Simulation summary

Sr4Al2TaNbO12 [I4/mmm]
functional: SevenNet-0 (machine-learned potential)
Hill shear modulus: 100.1 GPa
Young's modulus (Voigt–Reuss–Hill average): 250.1 GPa
Γ-point frequency of the computational cell's topmost phonon branch: 927.4 1/cm
Hill-averaged Poisson ratio: 0.249
aggregate compressional wave velocity VP: 7.183 km s⁻¹
transverse acoustic velocity vT in polycrystalline form: 4.151 km s⁻¹

RhCo [P63/mmc]
functional: MACE-MPA-0 (machine-learned potential)
Hill shear modulus: 122.2 GPa
Young's modulus (Voigt–Reuss–Hill average): 310.6 GPa
stiffness matrix element C11: 411.4 GPa
stiffness matrix element C12: 155.1 GPa
stiffness matrix element C13: 123.8 GPa
stiffness matrix element C33: 405.1 GPa